{"formula": "Ge2AsNCl2", "sg": "No. 7", "xc": "rev-vdW-DF2", "formation energy [eV atom⁻¹]": -0.40}
{"formula": "CrFeLi2O4", "sg": "No. 10", "xc": "r2SCAN+U", "formation energy [eV atom⁻¹]": -2.17}
{"formula": "Re2TiEr2Si3", "sg": "No. 63", "xc": "DFT (PBEsol)", "formation energy [eV atom⁻¹]": -0.57}
{"formula": "Nb4O5", "sg": "Cmmm", "xc": "DFT (PBE)", "formation energy [eV atom⁻¹]": -2.18}
{"formula": "Tl5Cs2SbF10", "sg": "No. 8", "xc": "r2SCAN+rVV10", "formation energy [eV atom⁻¹]": -2.26}
{"formula": "Li2Y3CuGe3", "sg": "P-6m2", "xc": "r2SCAN meta-GGA", "formation energy [eV atom⁻¹]": -0.73}
{"formula": "Co2NbSi2", "sg": "No. 139", "xc": "DFT (PBE)", "formation energy [eV atom⁻¹]": -0.56}
{"formula": "Sm3Tl5", "sg": "Cmcm", "xc": "r2SCAN meta-GGA", "formation energy [eV atom⁻¹]": -0.48}
{"formula": "Al2PtTe4", "sg": "No. 87", "xc": "r2SCAN meta-GGA", "formation energy [eV atom⁻¹]": -0.45}
{"formula": "WSeS", "sg": "P-3m1", "xc": "rev-vdW-DF2", "formation energy [eV atom⁻¹]": -0.71}
{"formula": "TaLiS2", "sg": "No. 160", "xc": "r2SCAN meta-GGA", "formation energy [eV atom⁻¹]": -1.43}
{"formula": "Na2SnN2", "sg": "P-3m1", "xc": "r2SCAN+rVV10", "formation energy [eV atom⁻¹]": -0.01}
{"formula": "In2Eu3C2", "sg": "No. 139", "xc": "r2SCAN meta-GGA", "formation energy [eV atom⁻¹]": -0.28}
{"formula": "Ir2CaAs2", "sg": "No. 129", "xc": "r2SCAN+rVV10", "formation energy [eV atom⁻¹]": -0.65}
{"formula": "NaEuYF6", "sg": "P3", "xc": "r2SCAN meta-GGA", "formation energy [eV atom⁻¹]": -4.04}
{"formula": "BiHf4Te3", "sg": "P-6m2", "xc": "r2SCAN meta-GGA", "formation energy [eV atom⁻¹]": -0.51}